Calculated properties

r2SCAN + SOC gives LaRuSi (P4/nmm) (relaxed using the r2SCAN functional) a (ρ₀λ)_a, constant mean free path of 17.9 ×10⁻¹⁶ Ω m², a ρ₀λ product along c (constant mean free path approximation) of 12.5 ×10⁻¹⁶ Ω m² and a ρλ (constant λ, from direction-averaged σ) of 15.7 ×10⁻¹⁶ Ω m².